formula & space group & system & method & remark & result \\
\hline
Ca₀.₂Sr₀.₈Ni₄O₈ & R3̄m & random-alloy phase & r2SCAN+U & - & mixing energy 2.3 meV/atom; alloy interaction parameter 0.188 eV per shared site; net spin moment m_s 0.00 Bohr magnetons per atom; ρ 4.46 g cm⁻³; excess volume relative to Vegard's law 0.1 % \\
SrZr₀.₇₅Ru₀.₂₅O₃ & Pnma & random-alloy phase & DFT-r2SCAN & - & mixing energy 2.7 meV/atom; alloy interaction parameter 0.073 eV per shared site; net spin moment m_s 0.10 Bohr magnetons per atom; ρ 5.67 g cm⁻³; excess volume relative to Vegard's law 0.0 % \\
Ge0.489Sn0.511Te & Fm-3m & random alloy & r2SCAN+rVV10 & The cell didn't keep the structure that is given, since the atoms of one kind of site moved 0.14 Å together, so its values are those of a distorted form & mixing energy 5.1 meV/atom; alloy interaction parameter 0.041 eV per shared site; ρ 6.23 g cm⁻³; excess volume relative to Vegard's law 3.1 % \\
Ti₀.₅Sc₀.₅B₂ & P6/mmm & random-alloy phase & DFT-r2SCAN & - & mixing energy 18.4 meV/atom; alloy interaction parameter 0.221 eV per shared site; ρ 4.07 g cm⁻³; excess volume relative to Vegard's law -0.2 % \\
FePd₀.₅Ni₀.₅ & P4/mmm & random-alloy phase & DFT-r2SCAN & - & mixing energy 25.9 meV/atom; alloy interaction parameter 0.207 eV per shared site; net spin moment m_s 1.76 Bohr magnetons per atom; ρ 9.20 g cm⁻³; excess volume relative to Vegard's law 0.9 % \\
Y3.833Sc2.167WO12 & R-3 & random alloy & DFT-r2SCAN & - & mixing energy 13.7 meV/atom; alloy interaction parameter 0.187 eV per shared site; ρ 5.58 g cm⁻³; excess volume relative to Vegard's law 0.6 % \\
(Ti₀.₂₅V₀.₇₅)₂GeC & P6₃/mmc & random-alloy phase & DFT-r2SCAN & - & mixing energy 6.5 meV/atom; alloy interaction parameter 0.069 eV per shared site; ρ 6.35 g cm⁻³; excess volume relative to Vegard's law -0.2 % \\
CuAlSSe & I-42d & random alloy & DFT-r2SCAN & - & mixing energy 8.1 meV/atom; alloy interaction parameter 0.065 eV per shared site; ρ 4.20 g cm⁻³; excess volume relative to Vegard's law -0.1 % \\
ScS0.233As0.767 & Fm-3m & random alloy & DFT-r2SCAN & - & mixing energy -26.0 meV/atom; alloy interaction parameter -0.291 eV per shared site; ρ 4.59 g cm⁻³; excess volume relative to Vegard's law 0.3 % \\
LaTi₀.₆₂₅Sc₀.₃₇₅O₃ & Pnma & random-alloy phase & r2SCAN+U & - & mixing energy 3.3 meV/atom; alloy interaction parameter 0.070 eV per shared site; ρ 6.02 g cm⁻³; excess volume relative to Vegard's law 0.0 % \\
Nb₃Si₁.₅B₀.₅ & P4/mbm & random-alloy phase & DFT-r2SCAN & - & mixing energy 33.6 meV/atom; alloy interaction parameter 0.449 eV per shared site; ρ 7.17 g cm⁻³; excess volume relative to Vegard's law 0.5 % \\
Cu₂Zn₀.₆₆₇Mg₀.₃₃₃SiSe₄ & Pmn2₁ & random-alloy phase & DFT-r2SCAN & - & mixing energy 1.2 meV/atom; alloy interaction parameter 0.043 eV per shared site; ρ 5.07 g cm⁻³; excess volume relative to Vegard's law 0.0 % \\
Mg(Ti₀.₂₅Cr₀.₇₅)₂O₄ & C2/m & random-alloy phase & r2SCAN+U & - & mixing energy 6.4 meV/atom; alloy interaction parameter 0.119 eV per shared site; ρ 4.26 g cm⁻³; excess volume relative to Vegard's law 0.0 % \\
(La₀.₂₅Gd₀.₇₅)₂O₃ & P3̄m1 & random-alloy phase & DFT-r2SCAN & - & mixing energy 10.2 meV/atom; alloy interaction parameter 0.136 eV per shared site; ρ 7.95 g cm⁻³; excess volume relative to Vegard's law 0.1 % \\
La₃Ta₀.₇Sb₀.₃O₇ & Cmcm & random-alloy phase & DFT-r2SCAN & - & mixing energy -0.3 meV/atom; alloy interaction parameter -0.015 eV per shared site; ρ 6.96 g cm⁻³; excess volume relative to Vegard's law 0.0 % \\
W(S₀.₇₅Se₀.₂₅)₂ & P6₃/mmc & random-alloy phase & r2SCAN+rVV10 & - & mixing energy 1.9 meV/atom; alloy interaction parameter 0.015 eV per shared site; ρ 7.98 g cm⁻³; excess volume relative to Vegard's law 0.5 % \\